We ran HSE06 on r2SCAN geometries on the F-43m AlP host with germanium incorporated at 3.12% of the phosphorus lattice positions (7.6×10²⁰ cm⁻³) (periodically repeated neutral impurity with -43m point symmetry, at the pure host's r2SCAN lattice constants, SOC not included) (remark: not checked against measurements; another form is close in energy, and other methods may prefer it; its carriers are neither clearly free nor bound; the valence band edge is ill-defined) and found that its calculated mean energy of the lowest minority-spin Ge p level in the gap (above the valence band edge) is 0.080 eV, its calculated bottom of the lowest minority-spin Ge p level in the gap (above the valence band edge) is 0.08 eV, its calculated top of the lowest minority-spin Ge p level in the gap (above the valence band edge) is 0.080 eV, its filling of the lowest minority-spin Ge p level in the gap is 100 % and its share on Ge of the lowest minority-spin Ge p level in the gap is 36 %.